First-principles data

According to r2SCAN meta-GGA, oxygen on nitrogen's site in a stack of monoclinic HfO2(001) sandwiched between TiN(111) electrodes (interface 1, 0.8 Å from the electrode's outermost plane, site with 6 Ti neighbours, 6.3×10¹³ per cm²) (remark: one site in one model; the defect moves or rebonds away from this site; only its sign was checked against measurements) has a change in electron barrier height, ΔΦB,n (positive = higher EWF) of 0.08 eV.